InNbO3 [P4mm] was studied in r2SCAN+rVV10, where its crystallographic density D_x equals 5.83 g/cm³, its cohesive energy equals 5.82 eV per atom and its N(E_F) equals 0.027 per eV per atom.
Within r2SCAN+U, Ti4W6O25 [Cmcm] is found to have a crystallographic density D_x of 4.70 g/cm³ and an E_compound − E_competing phases of 63 meV per atom.
YRu6As4 [P-6m2] was studied in r2SCAN, where its crystallographic density D_x equals 9.81 g/cm³, its E_compound − E_competing phases equals 19 meV per atom, its cohesive energy equals 5.35 eV per atom and its N(E_F) equals 0.43 per eV per atom.
Ni17AgSn4Se4 [P4mm] was studied in r2SCAN, where its crystallographic density D_x equals 8.64 g/cm³, its E_compound − E_competing phases equals 39 meV per atom, its cohesive energy equals 4.22 eV per atom and its N(E_F) equals 0.46 per eV per atom.
Ni3Ga3Al [I41/acd] was studied in r2SCAN, where its crystallographic density D_x equals 7.53 g/cm³, its E_compound − E_competing phases equals 28 meV per atom, its cohesive energy equals 4.19 eV per atom and its N(E_F) equals 0.32 per eV per atom.
Sc24GeTe11S24 [Pmmm] was studied in HSEsol, where its crystallographic density D_x equals 3.79 g/cm³ and its E_compound − E_competing phases equals 67 meV per atom.
Within PBEsol, LaNb3O9 [Pmma] is found to have a crystallographic density D_x of 5.17 g/cm³ and an E_compound − E_competing phases of 16 meV per atom.
Within r2SCAN+rVV10, Ti2MoTe2S4 [R-3m] is found to have a crystallographic density D_x of 4.98 g/cm³, an E_compound − E_competing phases of 36 meV per atom, a cohesive energy of 4.79 eV per atom and a N(E_F) of 0.20 per eV per atom.
Cu2MgSiTe4 [Pmn21] was studied in r2SCAN+rVV10, where its crystallographic density D_x equals 5.22 g/cm³ and its cohesive energy equals 3.43 eV per atom.
TlW3Te3 [P63/m] was studied in r2SCAN+rVV10, where its crystallographic density D_x equals 10.37 g/cm³, its E_compound − E_competing phases equals -5 meV per atom, its cohesive energy equals 5.15 eV per atom and its N(E_F) equals 0.07 per eV per atom.
Within r2SCAN+rVV10, Mg2InAsTe2 [Cmc21] is found to have a crystallographic density D_x of 4.33 g/cm³, an E_compound − E_competing phases of 51 meV per atom and a cohesive energy of 3.15 eV per atom.
Zr7Sn2N6 [R-3m] was studied in r2SCAN, where its crystallographic density D_x equals 7.46 g/cm³, its cohesive energy equals 6.60 eV per atom and its N(E_F) equals 0.158 per eV per atom.
Within r2SCAN, chalcopyrite lithium indium diselenide is found to have a crystallographic density D_x of 4.41 g/cm³, an E_compound − E_competing phases of -72 meV per atom and a cohesive energy of 3.31 eV per atom. Measurements on LiInSe2 (orthorhombic, Pna21) find a density of 4.47 g/cm³.
Within r2SCAN, BaLa2O4 [Fd-3m] is found to have a crystallographic density D_x of 5.51 g/cm³, an E_compound − E_competing phases of 22 meV per atom and a cohesive energy of 6.44 eV per atom.
Ca6Cu22Cd [Fm-3m] was studied in r2SCAN, where its crystallographic density D_x equals 6.35 g/cm³, its E_compound − E_competing phases equals 39 meV per atom, its cohesive energy equals 3.52 eV per atom and its N(E_F) equals 0.34 per eV per atom.
TaNb3Ir5Ga [P2/m] was studied in LDA, where its crystallographic density D_x equals 16.49 g/cm³, its E_compound − E_competing phases equals 90 meV per atom and its N(E_F) equals 0.66 per eV per atom.
Within r2SCAN, Lu2Sc2Si2C [I4/mmm] is found to have a crystallographic density D_x of 6.11 g/cm³, a cohesive energy of 5.63 eV per atom and a N(E_F) of 0.062 per eV per atom.
Within r2SCAN, Sc2Ru3RhAl4 [Amm2] is found to have a crystallographic density D_x of 6.74 g/cm³, an E_compound − E_competing phases of 6 meV per atom, a cohesive energy of 5.49 eV per atom and a N(E_F) of 0.36 per eV per atom.
Zr6Ru6OsAl [R-3] was studied in r2SCAN, where its crystallographic density D_x equals 9.67 g/cm³, its E_compound − E_competing phases equals 5 meV per atom, its cohesive energy equals 6.70 eV per atom and its N(E_F) equals 0.21 per eV per atom.
La47RuAl16 [I4/mmm] was studied in PBEsol, where its crystallographic density D_x equals 6.35 g/cm³, its E_compound − E_competing phases equals 37 meV per atom and its N(E_F) equals 1.13 per eV per atom.
Ba2PtAuC8 [P-6m2] was studied in r2SCAN, where its crystallographic density D_x equals 6.40 g/cm³, its E_compound − E_competing phases equals -8 meV per atom, its cohesive energy equals 6.48 eV per atom and its N(E_F) equals 0.23 per eV per atom.
WTc3 [P63/mmc] was studied in r2SCAN, where its crystallographic density D_x equals 13.51 g/cm³, its E_compound − E_competing phases equals 141 meV per atom, its cohesive energy equals 6.55 eV per atom and its N(E_F) equals 1.16 per eV per atom.
Within HSEsol, Ag16PbMg7Ge8Se32 [P1] is found to have a crystallographic density D_x of 5.31 g/cm³.
Within r2SCAN+rVV10, LiHg2InS4 [I-4] is found to have a crystallographic density D_x of 5.67 g/cm³, an E_compound − E_competing phases of 23 meV per atom and a cohesive energy of 2.92 eV per atom.